Simulation summary

When an O atom (bonded to 3 Ga; 3.24 Å from the defect) at interstitial H (charge -1; as a hydroxyl; nearest metals Ga at 2.6 Å, Ga at 2.6 Å, Ga at 2.8 Å, Ga at 2.8 Å and Ga at 2.9 Å) in amorphous Ga2O3 is calculated with r2SCAN (remark: such values missed their lab check; a learned potential made the glass; metals trap two of the electrons, and in HSE06 such forms are almost never as stable as charge +1), the ¹⁷O quadrupole coupling constant (C_Q) is 5.59 MHz and the asymmetry η_Q of the quadrupole coupling tensor is 0.20.
When a freestanding [100]-oriented nanowire, 1.21 nm in diameter, of Rh (space group Fm-3m, cubic) (32 atoms per unit cell, T = 300 K, transport along the wire axis) is calculated with RPBE on rescaled r²SCAN geometries (remark: not checked against measurements; functionals differ widely on its moments), the conductance in the ballistic limit is 17.5 G₀, the conductance per unit cross-section in the ballistic limit is 1.14 ×10¹⁵ S/m², the ballistic conductance per area normalized to the bulk value is 0.489 and the ratio of electrical conductivity to that of the bulk for a common constant relaxation time is 0.246.
We ran r²SCAN+rVV10 on the reaction Mg(C5H5)2(g) + H* → MgC5H5* + C5H6(g) (exchange with a surface group; the molecule's C atom bonds to the surface group's H atom, and the rest of the molecule stays on the surface) at a surface N atom on H-covered (000-1) surface of Al0.25Ga0.75N (three out of four top-layer atoms carry H, 1.04 nm² simulation cell) (remark: not checked against measurements; crowded by its periodic images; one random arrangement of the alloy) and found that its activation energy from an intermediate is 1.44 eV, its TS energy vs. separated reactants is 0.43 eV and its reverse reaction barrier measured from an intermediate is 0.61 eV.
When a H–O defect pair (H_i–O_i) in corundum (Al2O3) (charge -1, C1 symmetry, atom: the defect's H, with 1 O as neighbours) is calculated with r2SCAN, the H···A distance (A = nearest acceptor faced by O–H, here O) is 1.39 Å, the O···O separation in the O–H···O contact with the nearest acceptor that the bond faces is 2.32 Å and the angle at H between the donor O and the nearest acceptor (O) that the O-H group faces is 153 deg.